Task: estimate the GGA-PBEsol result for HfHgO3 (space group R32).
Answer: ρ 9.577 g/cm3, mean NN distance 2.085 Å, unit-cell parameter a 5.794 Å, lattice parameter c 15.28 Å and mean interatomic distance between mercury and its 3 nearest neighbouring atoms 2.191 Å

Q: What does GGA-PBEsol give for SnSiO4 (space group P21/c)?
A: The ρ is 5.923 g/cm3, the mean NN distance is 1.822 Å, the unit-cell parameter a is 5.278 Å, the b lattice parameter is 4.551 Å, the lattice parameter c is 5.288 Å and the conventional unit cell angle β is 111.5 deg.

Q: What does GGA-PBE give for CuAg3SO (space group R3m)?
A: The ρ is 5.851 g/cm3, the mean NN distance is 2.021 Å, the unit-cell parameter a is 7.441 Å, the lattice parameter c is 7.728 Å, the mean interatomic distance between silver and its 2 nearest neighbouring atoms is 2.232 Å and the mean interatomic distance between copper and its 2 nearest neighbouring atoms is 1.970 Å.

Task: estimate the GGA-PBEsol result for MnCo3 (space group Pm-3m).
Answer: ρ 9.467 g/cm3, mean NN distance 2.431 Å, unit-cell parameter a 3.438 Å, mean interatomic distance between manganese and its 12 nearest neighbouring atoms 2.431 Å and mean interatomic distance between cobalt and its 12 nearest neighbouring atoms 2.431 Å

Task: estimate the GGA-PBEsol result for Mg2CdZn3O6 (space group P31m).
Answer: ρ 5.045 g/cm3, mean NN distance 1.980 Å, unit-cell parameter a 5.732 Å, lattice parameter c 5.242 Å, mean interatomic distance between cadmium and its 4 nearest neighbouring atoms 2.181 Å and mean interatomic distance between magnesium and its 4 nearest neighbouring atoms 1.954 Å

Q: What does GGA-PBE give for InGa3Al2As2Sb4 (space group Cm)?
A: The ρ is 4.860 g/cm3, the mean NN distance is 2.594 Å, the unit-cell parameter a is 16.10 Å, the b lattice parameter is 4.336 Å, the lattice parameter c is 10.32 Å and the conventional unit cell angle β is 105.8 deg.

Task: estimate the r2SCAN meta-GGA result for YSc3Al2N6 (space group Pm).
Answer: ρ 4.301 g/cm3, mean NN distance 2.030 Å, unit-cell parameter a 5.538 Å, b lattice parameter 3.161 Å, lattice parameter c 7.985 Å and conventional unit cell angle β 92.03 deg

Task: estimate the r2SCAN meta-GGA result for PbMg5Te2Se4 (space group Cm).
Answer: ρ 4.160 g/cm3, mean NN distance 2.632 Å, unit-cell parameter a 19.82 Å, b lattice parameter 4.392 Å, lattice parameter c 8.649 Å and conventional unit cell angle β 107.4 deg